Crystal  Space group  Case  Functional  Remark  Result
clean AlN(101̄0)  -  C atom (in CH3; bonded to 3 H, and to Al of the surface) of reacted SiMe3(NMe2) (split into C4H12NSi (on Al and N) and CH3 (on Al)), coverage 1.08 per nm²  PBEsol ΔSCF on r2SCAN+rVV10 geometries  its lab check passed, but had no case like this; other products may be lower  binding energy Eb of the carbon 1s level with respect to the vacuum level of the surface without adsorbates (calibrated to one measured line) 288.13 eV
Si(001)-(2×1):Cl  -  neutral S atom on Si's site, 2.36 nm² cell  rev-vdW-DF2//r2SCAN+rVV10  r2SCAN+rVV10 missed its lab check; includes a rearrangement of the surface; other bonds change too  ΔE_seg (L9 → L1, surface layer), <0 favourable -1.21 eV
amorphous multicomponent oxide with In, Ga and Zn cations in a mole ratio of 1:3:6  -  O atom (of a hydroxyl; neighbours Zn at 1.97 Å (which has 4 O), Zn at 2.18 Å (4 O), In at 2.20 Å (6 O); H at 0.974 Å; 0.97 Å from the defect) at interstitial H (charge -1; as a hydroxyl; nearest metals Zn at 2.5 Å, Zn at 2.6 Å, In at 2.7 Å, Ga at 3.0 Å and Zn at 3.0 Å)  r2SCAN ΔSCF  a learned potential made the glass; it may ionize in a larger cell; metals trap two of the electrons, and in HSE06 such forms are almost never as stable as charge +1; includes a lasting rearrangement of the glass; without the cell's charged background, about 0.2 eV higher per unit of positive charge  O 1s XPS binding energy shift vs. the mean over O atoms in the defect-free film 1.23 eV
a-SiO₂ with a surface OH coverage of 4.1 per nm²  -  reaction [CH3O3S]* + Ru(EtCp)2 → EtCp* + [CH3O3S]Ru(EtCp) (Ru(EtCp)2 = bis(ethylcyclopentadienyl)ruthenium) at a full inhibitor layer of methanesulfonic acid (bound by MeSO3H + OH* → CH3SO3* + H2O; 3.4 per nm²), 1.45 nm² cell, gas at 10 Pa  transition-state theory on optB88-vdW//r2SCAN+rVV10  not checked against measurements; from a constrained structure, not a true saddle; one patch of a glass that a learned potential made; the constraint may raise the top; the slab has a lower form; with estimated vibrations  lg(k/s⁻¹) for the reaction starting from the adsorbed state, 250 °C -22.3
OSG (SiCOH) with one methyl group per three Si atoms (modeled as Si₃₀C₁₀O₅₅H₃₀)  -  reaction Si-O + NH3 → Si-NH2 + H-O of one molecule with one Si-O bond, at one 1.63 Å bond picked for a low product, with the attacked Si bonded to 3 O and 1 C, and the leaving O to 2 Si at an angle of 151° to the bond  r2SCAN on r2SCAN+rVV10 geometries  the same calculation in r2SCAN+rVV10 missed its lab check on reaction energies; the glass is a bond-switching model  ΔE_rxn (vs. free molecule + empty glass, negative = favourable) -0.05 eV
180° DW on (110) in o-Hf₀.₅Zr₀.₅O₂ (Pca21)  -  with the tetragonal pattern kept and the polar layers in register, cations ordered in planes that alternate along a  r2SCAN+rVV10  not checked against measurements  domain-wall energy 342.6 mJ/m²; DW motion barrier for a uniform one-step displacement of the whole wall, O confined to its cation tetrahedron 61.4 mJ/m²; E_crit for rigid DW motion (0 K, O remaining in its cation tetrahedron) 3.6 MV/cm; change in polarization across the wall, with oxygen staying in its cation tetrahedron 108.0 μC cm⁻²; expansion perpendicular to the domain wall 1 pm
low-density amorphous InGaZnO₄ (4.75 g/cm³)  -  Ga atom (bonded to 4 O; 3.65 Å from the defect) at an O vacancy (charge 0; the missing O was bonded to 2 In, 1 Ga and 1 Zn; nearest metals Ga at 2.0 Å, Zn at 2.5 Å, In at 2.6 Å, In at 2.9 Å and Zn at 3.3 Å)  HSE06 on r2SCAN geometries  such values missed their lab check; a learned potential made the glass; the sign means little, as η is near 1  nuclear quadrupole coupling constant C_Q of ⁷¹Ga 20.7 MHz
initially bare Pt(111), after adsorbing 1.2 Br per nm²  -  reaction 1/2 Br2(g) → Br(surface), 0.80 nm² cell  r2SCAN+rVV10  this method missed its lab check; r2SCAN+rVV10's magnetism here may be an artefact  avg. reaction energy, zero to current coverage -1.77 eV
B substituting for Si at the coincidence interface of Si-terminated NiSi2(111) with Ti-terminated TiN(111)  -  substituting on the most compressed Si site, one solute atom per 0.88 nm², matched at 7:12 surface cells, rotated by 10.9°, TiN strained by -2.8% and -2.8%  r2SCAN  not checked against measurements; an idealized interface, with no sites tried inside the TiN  bulk-to-segregation-site energy difference for the solute, substitutional in bulk NiSi₂ as reference (negative = exothermic segregation) -0.01 eV
reaction 2 Ru(EtCp)2(g) + 3 SiH2I2(g) → Ru2Si3(s) + 4 cyclo[C(CHCH3)CHCHCHCH](g) + 5 H2(g) + 3 I2(g)  -  -  rev-vdW-DF2  this method missed its lab check, putting depositions too far uphill  reaction energy without zero-point or thermal corrections 5.32 eV; reaction free energy ΔG(T = 200 °C, pi = 1 bar for each gas) -0.01 eV; reaction free energy ΔG(T = 300 °C, pi = 1 bar for each gas) -0.96 eV; reaction free energy ΔG(T = 400 °C, pi = 1 bar for each gas) -1.92 eV
the gas-phase reaction HfCl4 + Si(NH2)4 → Hf(NH2)Cl3 + SiCl(NH2)3  -  second reactant: a molecular model of an amino group; surface modeled: silicon nitride  r2SCAN-D4//ωB97X-D3(BJ)  not checked against measurements; the saddle lies below the separated products; another of the model's groups binds in the highest saddle, which may lie too low  enthalpy barrier at 298 K with respect to the free reactants on the singlet potential energy surface -19.4 kJ/mol
CH₂CCCHCHCH(ads) → CH₂CCCHCHC(ads) + H(ads) on IrAl(110) with mixed Al/Ir termination  -  -  optB88-vdW//rev-vdW-DF2  the same calculation in rev-vdW-DF2 missed its lab check  activation barrier relative to the adsorbed reactant 0.86 eV
amorphous multicomponent oxide with In, Ga and Zn cations in a mole ratio of 10:1:1  -  O atom (neighbours Ga at 1.88 Å (which has 4 O), In at 2.05 Å (5 O), Zn at 2.18 Å (5 O), In at 2.22 Å (6 O)), defect-free, quenched sample 4  r2SCAN ΔSCF  not checked against measurements; a learned potential made the glass  O 1s XPS binding energy shift vs. the mean over O atoms in the defect-free film 0.16 eV
zinc telluride  #216  (111) intrinsic stacking fault, with 2×10²⁰ free holes per cm³  PBEsol on r2SCAN geometries  not checked against measurements  planar fault energy 21.8 mJ/m²
ilmenite-structured NaTaO₃  -  stress-free  r2SCAN+rVV10  not checked against measurements; the ilmenite-type cell's phonons weren't tested  energy relative to perovskite 198.4 meV per formula unit
gaseous MoCl(NCMe)2  -  name: bis(acetonitrile)chloromolybdenum  binary-encounter-Bethe (BEB) theory on Hartree-Fock orbitals with an ωB97M-V threshold  not checked against measurements; Hartree-Fock's electronic state may differ from DFT's  maximum total electron ionization cross section σ_max 22.0 Å²; incident electron energy at maximum ionization cross section 72 eV
Br atom loss from gaseous GeFBr₃ to form GeFBr₂  -  -  PBE0-D3(BJ)//ωB97X-D3(BJ)  not checked against measurements  bond dissociation energy D_0 3.13 eV
the reaction AlH3Br* → AlH2Br* + H* on Mo(110)  -  -  optB88-vdW//rev-vdW-DF2  this method puts whole depositions too far uphill; a bond is so stretched that an adsorbate may be little more than its pieces  ΔEr (each adsorbed species calculated separately) -0.18 eV
aqueous cleavage of the Si-H bond of Si(OSiH3)3-H (a cluster model of silicon's native oxide) by water  -  3 further explicit waters, in pure water, associative path  B3LYP-D4/C-PCM  this method missed its lab check  increase in Gibbs energy at 25 °C across the pair of points setting the barrier in ωB97M-V 122.4 kJ/mol
gas-phase reaction Te(iBu)Cl → TeCl + iBu  -  -  a collision-limit estimate on r2SCAN-D4//PBE0-D3(BJ)  not checked against measurements; spin-orbit coupling is treated only roughly  log10 of the upper-bound first-order rate constant (s⁻¹) in the high-pressure limit at 200 °C -3.2; log10 of the upper-bound first-order rate constant (s⁻¹) in the high-pressure limit at 300 °C 0.7; log10 of the upper-bound first-order rate constant (s⁻¹) in the high-pressure limit at 400 °C 3.4
ilmenite-type BiScO3  -  stress-free, space group R-3  r2SCAN+rVV10  not checked against measurements; the ilmenite-type cell's phonons weren't tested  shortest cell length 5.425 angstrom; intermediate unit-cell dimension 5.425 angstrom; longest cell parameter 17.959 angstrom; volume per f.u. 76.29 Å3; maximum atomic offset with respect to the ideal structure 0.38 angstrom
beta-silicon nitride  -  Re-for-Si substitution, net spin 2 μB at charge -5 and 1 μB at charge -6  r2SCAN  an unsure charge correction; such values missed their lab check  full width at half maximum of the emission band at 0 K for hole capture at charge -6 0.49 eV
S-for-Si substitution at the CSL interface of tetragonal WSi₂(110) and TiN(111) (N-terminated)  -  one solute atom per 0.71 nm², matched at 4:9 surface cells, rotated by 0.2°, TiN strained by 1.2% and 0.4%  r2SCAN  not checked against measurements; an idealized interface, with no sites tried inside the TiN; the fracture surfaces are metastable  E_seg,FS (substitutional site in bulk WSi₂, solute on the WSi₂ fracture surface, negative if favourable) -4.44 eV
gaseous dicobalt hexacarbonyl tert-butylacetylene (CCTBA)  -  O atom (bonded to C; one of 6 alike), isolated molecule  PBEsol ΔSCF on r2SCAN+rVV10 geometries  -  O 1s BE (vs. E_vac, one-point calibration to experiment) 539.51 eV; EB(O 1s) − EB(O 1s of O bonded to 2 H in gas-phase H₂O) -0.39 eV
reaction iPr-dad* → CH3CH(CH3)NCHCNCH(CH3)CH3* + H* on Si-terminated NiSi2(111)  -  iPr-dad: 1,4-diisopropyl-1,4-diazabutadiene  RPBE//rev-vdW-DF2  -  activation barrier relative to the adsorbed reactant 1.32 eV; Ea,app (from the gas-phase reactant) 0.43 eV
additional O atom in a-Ti₃₇Al₂₇C₃₆  -  mean over cells, most stable site half filled in equilibrium with ideal triplet O2 gas  RPBE on rescaled r2SCAN geometries  not checked against measurements; the glass itself settled at a site, which makes this unsure; a site's energy may be too low, if the glass itself settled; a most stable site has a host atom moved to another place, and a lower one may have been missed; a learned potential made the glass  log₁₀ P (gas pressure P in bar) at 25 °C -125.5; log₁₀ P (gas pressure P in bar) at 100 °C -98.4; log₁₀ P (gas pressure P in bar) at 400 °C -50.4
amorphous multicomponent oxide with In, Ga and Zn cations in a mole ratio of 2:2:1  -  O atom (bonded to 1 In, 2 Ga and 1 Zn; 3.24 Å from the defect) at interstitial H (charge -1; as H on metal; nearest metals In at 1.9 Å, In at 2.0 Å, In at 2.8 Å, In at 3.1 Å and In at 3.4 Å)  HSE06 on r2SCAN geometries  such values missed their lab check; a learned potential made the glass; usually not the lowest form at this charge  NQCC C_Q for ¹⁷O 1.20 MHz
a-Al₂O₃ with a surface OH coverage of 7.2 per nm²  -  reaction [C5HF6O2]* + Mo(CO)6 → [C5HF6O2]Mo(CO)5* + CO at a full inhibitor layer of hexafluoroacetylacetone (enol) (bound by Hhfac + OH* → C5HO2F6* + H2O; 2.7 per nm²), less one molecule per cell,, 1.11 nm² cell  optB88-vdW//r2SCAN+rVV10  not checked against measurements; one patch of a glass that a learned potential made; the slab has a lower form  transition-state energy relative to the separated reactants 1.09 eV; activation barrier relative to the adsorbed state 1.79 eV; energy of the adsorbed products relative to the separated reactants 1.03 eV; reaction energy between isolated reactants and isolated products 1.04 eV
gaseous OsOF3⁻  -  singlet, anion of: trifluorooxoosmium  B2GP-PLYP-D3(BJ)//ωB97X-D3(BJ)  -  E(triplet) − E(singlet) 0.55 eV
gaseous SiF3(NHtBu)⁻  -  doublet, anion of: (tert-butylamino)trifluorosilane  ωB97X-D3(BJ)  the ion is at best metastable  zero point energy (ZPE) 3.989 eV
a-TiO₂ with a surface OH coverage of 4.1 per nm²  -  reaction HfCl4 → HfCl4* (between the inhibitors) at a full inhibitor layer of trimethoxy(propyl)silane (bound by Si(nPr)(OMe)3 + H* → SiC5H13O2* + CH4O; 2.0 per nm²), 1.46 nm² cell  ωB97M-V//r2SCAN+rVV10  not checked against measurements; one patch of a glass that a learned potential made  energy of the adsorbed products relative to the separated reactants -2.20 eV
aqueous [Ga(C₆H₄NO₂)(H₂O)₄]²⁺ ion  -  octahedral, singlet, ligand bound by 1 carboxyl O and 1 ring N; ligand, in any protonation state: picolinate  ωB97M-V/SMD//B3LYP-D4 with no outer waters  -  partial charge on Ga from IAO population analysis 1.36 e; intrinsic atomic orbital charge on the picolinate ligand -0.34 e; average net charge per water ligand from IAO population analysis 0.25 e; intrinsic atomic orbital (IAO) charge of the most positive hydrogen 0.457 e